compound  symmetry  case  theory  remark  surface energy per unit area [J/m²]
VSn2  P6222  (0001) surface, 9.7 Å film  PBEsol  doubtful  1.0
(100) Cu2AlBS4 surface  I-4  5.1 Å film  r²SCAN  doubtful: the cells may differ in a second way, such as a distortion that only some of them made, so their differences needn't come from the stated change  0.9
(001) HfPdAu2 surface  Pmmn  15.0 Å film  HSE06  doubtful: it includes the strain energy of another functional's geometry  1.4
(110) Fe2CoNi4 surface  I4/mmm  7.0 Å film  MEAM (force field)  -  2.1
(110) Ti2VSn surface  P4/mmm  11.7 Å film  LDA  doubtful: it includes the strain energy of another functional's geometry  1.9
(100) HfRu2Si2 surface  I4/mmm  8.1 Å film  r2SCAN+SOC  -  2.5
RhPtGe2  Pmn21  (010) surface, 16.6 Å film  PET-OMat-S (machine-learned potential)  -  1.6
tantalum monoxide (TaO)  Pm-3m  (110) slab, 12.8 Å film  HISS  doubtful: it includes the strain energy of another functional's geometry  3.1
Ra2PbTeO6  Fm-3m  (110) surface, 12.3 Å film  r2SCAN+rVV10  -  0.8
(110) Ti2NbCN2 surface  I4mm  8.6 Å film  HSE06  doubtful: it includes the strain energy of another functional's geometry  1.5
(110) Ag3Cu2 surface  I4/mmm  7.9 Å film  r2SCAN+D4  -  1.4
(11-20) ordered Hg0.75Zn0.25Te surface  R3m  9.1 Å film  HSE06  doubtful: it includes the strain energy of another functional's geometry  0.1